Calculated properties

## Cu2Mg7O9 [#2]
r2SCAN results
me* (DOS): 10 m₀
effective density of states in the conduction band at 300 K: 8.5e+20 per cm³
E(next same-spin CB) − E(lowest CB): 3.10 eV
mh: 9.9 m₀
hole density-of-states effective mass: 12 m₀
effective valence band density of states (300 K): 1.1e+21 per cm³

## Rb2NaVSe4 [#70]
r2SCAN+rVV10 results
me* (DOS): 2.8 m₀
effective density of states in the conduction band at 300 K: 1.1e+20 per cm³
energy difference between the first and second conduction bands: 0.02 eV
mh: 2.5 m₀
hole density-of-states effective mass: 3.8 m₀
effective valence band density of states (300 K): 1.9e+20 per cm³

## LiCm(CO3)2 [#15]
r2SCAN results
me* (DOS): 6.8 m₀
effective density of states in the conduction band at 300 K: 4.4e+20 per cm³
E(next same-spin CB) − E(lowest CB): 0.00 eV
energy of the opposite-spin conduction band minimum above the CBM: 1.09 eV
mh: 3.1 m₀
hole density-of-states effective mass: 2.2 m₀

## RbLi2InBr6 [#148]
r2SCAN+rVV10 results
me* (DOS): 0.84 m₀
effective density of states in the conduction band at 300 K: 1.9e+19 per cm³
energy difference between the first and second conduction bands: 2.39 eV
mh: 1.9 m₀
hole density-of-states effective mass: 10 m₀
effective valence band density of states (300 K): 8.5e+20 per cm³

## C7H7NO5U [#2]
r2SCAN+rVV10 results
me* (DOS): 34 m₀
effective density of states in the conduction band at 300 K: 5e+21 per cm³
energy difference between the first and second conduction bands: 0.01 eV
mh: 3.7 m₀
hole density-of-states effective mass: 4.2 m₀
effective valence band density of states (300 K): 2.1e+20 per cm³

## Fr2RbScBr6 [#225]
r2SCAN+rVV10 results
me* (DOS): 7.5 m₀
effective density of states in the conduction band at 300 K: 5.1e+20 per cm³
energy difference between the first and second conduction bands: 0.00 eV
mh: 2.7 m₀
hole density-of-states effective mass: 9.2 m₀
effective valence band density of states (300 K): 7e+20 per cm³

## Na2BaWF8 [#2]
r2SCAN+U results
me* (DOS): 25 m₀
effective density of states in the conduction band at 300 K: 3.2e+21 per cm³
E(next same-spin CB) − E(lowest CB): 0.98 eV
hole density-of-states effective mass: 27 m₀
effective valence band density of states (300 K): 3.5e+21 per cm³
valence-band separation Ev1 − Ev2 within the VBM spin channel: 0.24 eV

## Li3RuH7 [P42/mnm]
r2SCAN results
me* (DOS): 1.1 m₀
effective density of states in the conduction band at 300 K: 3.1e+19 per cm³
energy difference between the first and second conduction bands: 0.48 eV
mh: 15 m₀
hole density-of-states effective mass: 13 m₀
effective valence band density of states (300 K): 1.1e+21 per cm³

## ordered Ba0.75Sr0.25Cl2 [#139]
r2SCAN+rVV10 results
me* (DOS): 0.83 m₀
effective density of states in the conduction band at 300 K: 1.9e+19 per cm³
energy difference between the first and second conduction bands: 0.39 eV
mh: 1.4 m₀
hole density-of-states effective mass: 4.3 m₀
effective valence band density of states (300 K): 2.3e+20 per cm³

## NaNpOsO6 [#163]
r2SCAN results
me* (DOS): 16 m₀
effective density of states in the conduction band at 300 K: 1.6e+21 per cm³
E(next same-spin CB) − E(lowest CB): 0.06 eV
mh: 2.7 m₀
hole density-of-states effective mass: 6.0 m₀
effective valence band density of states (300 K): 3.7e+20 per cm³

## LiZnPSe4 [#82]
r2SCAN+rVV10 results
me* (DOS): 0.99 m₀
effective density of states in the conduction band at 300 K: 2.5e+19 per cm³
energy difference between the first and second conduction bands: 1.47 eV
mh: 0.89 m₀
hole density-of-states effective mass: 1.3 m₀
effective valence band density of states (300 K): 3.9e+19 per cm³

## C11H11N3O7 [#2]
r2SCAN+rVV10 results
me* (DOS): 2.9 m₀
effective density of states in the conduction band at 300 K: 1.3e+20 per cm³
energy difference between the first and second conduction bands: 0.08 eV
hole density-of-states effective mass: 21 m₀
effective valence band density of states (300 K): 2.4e+21 per cm³
VB1–VB2 splitting: 0.01 eV

## Fr2IF [#129]
r2SCAN+rVV10 results
me* (DOS): 0.34 m₀
effective density of states in the conduction band at 300 K: 5e+18 per cm³
energy difference between the first and second conduction bands: 0.62 eV
mh: 5.3 m₀
hole density-of-states effective mass: 11 m₀
effective valence band density of states (300 K): 8.7e+20 per cm³

## Ag2MgPdF6 [#12]
r2SCAN results
me* (DOS): 18 m₀
effective density of states in the conduction band at 300 K: 1.9e+21 per cm³
energy difference between the first and second conduction bands: 1.48 eV
mh: 6.1 m₀
hole density-of-states effective mass: 8.3 m₀
effective valence band density of states (300 K): 5.9e+20 per cm³

## Lu2PoO2 [#139]
r2SCAN results
me* (DOS): 2.8 m₀
effective density of states in the conduction band at 300 K: 1.2e+20 per cm³
energy difference between the first and second conduction bands: 1.67 eV
mh: 0.34 m₀
hole density-of-states effective mass: 2.6 m₀
effective valence band density of states (300 K): 1.1e+20 per cm³

## Sc2NiPdSb2 [#6]
r2SCAN results
me* (DOS): 0.95 m₀
effective density of states in the conduction band at 300 K: 2.3e+19 per cm³
energy difference between the first and second conduction bands: 0.14 eV
mh: 0.40 m₀
hole density-of-states effective mass: 0.72 m₀
effective valence band density of states (300 K): 1.5e+19 per cm³

## Ba2Ca2BiSbSe [#107]
r2SCAN+rVV10 results
me* (DOS): 0.35 m₀
effective density of states in the conduction band at 300 K: 5.2e+18 per cm³
energy difference between the first and second conduction bands: 0.67 eV
mh: 0.54 m₀
hole density-of-states effective mass: 1.5 m₀
effective valence band density of states (300 K): 4.6e+19 per cm³

## Cu2ZnO4 [#57]
r2SCAN results
me* (DOS): 2.2 m₀
effective density of states in the conduction band at 300 K: 8.1e+19 per cm³
energy difference between the first and second conduction bands: 0.40 eV
mh: 2.7 m₀
hole density-of-states effective mass: 5.8 m₀
effective valence band density of states (300 K): 3.5e+20 per cm³

## Rb2SrPuO4 [P2/m]
r2SCAN results
me* (DOS): 5.3 m₀
effective density of states in the conduction band at 300 K: 3e+20 per cm³
E(next same-spin CB) − E(lowest CB): 0.04 eV
mh: 17 m₀
hole density-of-states effective mass: 12 m₀
effective valence band density of states (300 K): 1e+21 per cm³

## C6H11Cl13N2Zn6 [#5]
r2SCAN+rVV10 results
me* (DOS): 0.65 m₀
effective density of states in the conduction band at 300 K: 1.3e+19 per cm³
energy difference between the first and second conduction bands: 0.17 eV
mh: 50 m₀
hole density-of-states effective mass: 11 m₀
effective valence band density of states (300 K): 9.4e+20 per cm³

## K3H2At3 [#2]
r2SCAN+rVV10 results
me* (DOS): 0.47 m₀
effective density of states in the conduction band at 300 K: 8e+18 per cm³
energy difference between the first and second conduction bands: 0.88 eV
mh: 2.1 m₀
hole density-of-states effective mass: 2.8 m₀
effective valence band density of states (300 K): 1.2e+20 per cm³

## V4O5F7 [#1]
r2SCAN+U results
me* (DOS): 3.3 m₀
effective density of states in the conduction band at 300 K: 1.5e+20 per cm³
E(next same-spin CB) − E(lowest CB): 0.22 eV
energy of the opposite-spin conduction band minimum above the CBM: 0.32 eV
mh: 17 m₀
hole density-of-states effective mass: 16 m₀

## Li2Sc2ZrS6 [#12]
r2SCAN results
me* (DOS): 1.6 m₀
effective density of states in the conduction band at 300 K: 4.9e+19 per cm³
energy difference between the first and second conduction bands: 0.32 eV
mh: 0.75 m₀
hole density-of-states effective mass: 1.9 m₀
effective valence band density of states (300 K): 6.8e+19 per cm³

## RbLiNbF6 [#163]
r2SCAN results
me* (DOS): 23 m₀
effective density of states in the conduction band at 300 K: 2.8e+21 per cm³
E(next same-spin CB) − E(lowest CB): 0.00 eV
energy of the opposite-spin conduction band minimum above the CBM: 0.45 eV
hole density-of-states effective mass: 28 m₀
effective valence band density of states (300 K): 3.8e+21 per cm³